Calculated properties

HISS predicts that a near-interfacial V_Si center in a SiO2-on-Si(110) stack (2.9 Å deep on the Si side of interface 1, 4 Si bonds at the site) (remark: one site in one model; a nearby site is lower; a lower state of another sort isn't counted; the same calculation in HSE06 missed its lab check) has a (+1/0) charge transition level above the Si VBM of 0.16 eV.
r²SCAN gives an O vacancy near the interface of HfO2/SiO2 on Si(001) (0.1 Å into the amorphous SiO2 from interface 1, the upper (001) face of Si against SiO2, at a site bonded to 2 Si) (remark: one site in one model; one charge is only metastable; a lower electronic state wasn't relaxed; the same calculation in HSE06 missed its lab check) a (0/-2) charge transition level above the Si VBM of 1.96 eV.